First-principles data

We ran HISS on a Ti2TaBi(110) slab in P4/mmm, tetragonal (12.3 Å film) (remark: doubtful: it includes the strain energy of another functional's geometry) and found that its surface energy is 1.36 J/m². When a LaPtBN(100) slab in P4/nmm, tetragonal (3.8 Å film) is calculated with r2SCAN+SOC (remark: doubtful: it includes the strain energy of another functional's geometry), the surface energy is 1.45 J/m². We ran SevenNet-0 (machine-learned potential) on the (100) surface of Ga3Al2P3Sb2 in Imm2 (8.1 Å film) and found that its surface energy is 0.54 J/m². We ran PET-OMat-S (machine-learned potential) on the (001) surface of LaNiGe2 in Pnma (15.7 Å film) and found that its surface energy is 0.99 J/m².